DFT results

| Compound | Space group | Method | Remark | Maximum zone-center phonon frequency (no LO-TO splitting) [cm⁻¹] |
|---|---|---|---|---|
| InAlN<sub>2</sub> | R3m | GGA-PBEsol | without LO-TO splitting | 770 |
| AlBNAs | R3m | PET-OMAD-S (machine-learned potential) | without LO-TO splitting | 846 |